Computed values

Within r2SCAN+rVV10, a tetragonal ZrSiS(001)/orthorhombic GeS(001) junction (remark: this method failed a lab check: work of separation) is found to have a work of separation W_sep of 0.481 J/m². Within r2SCAN+rVV10 with HSE06 band edges, Fm-3m BaF2(110) on Pm-3m Na3OCl(110) is found to have a valence-band edge of BaF2 above that of Na3OCl of -3.79 eV and a conduction-band edge of BaF2 above that of Na3OCl of 1.39 eV.